DFT results

Compound  Symmetry  System  Theory  Volume per atom [Å3/atom]
monoclinic CrPTe3  C2/m  under biaxial strain of -2% in the (001) plane  rev-vdW-DF2  26.4